Computed values

formula; space group; functional; theoretical band gap Eg [eV]
K2NiSb2; Cmcm; hybrid DFT (HSE06); 1.12